First-principles data

## RhAg7 in No. 225, neutral missing Ag atom (next to 12 Ag), supercell of 32 atoms
DFT-LDA results
density of states N(E) averaged over approximately EF ± 0.4 eV: 0.503 states/eV per atom

## HfInN2 in No. 129
BEEF-vdW results
density of states N(E) averaged over approximately EF ± 0.4 eV: 0.185 states/eV per atom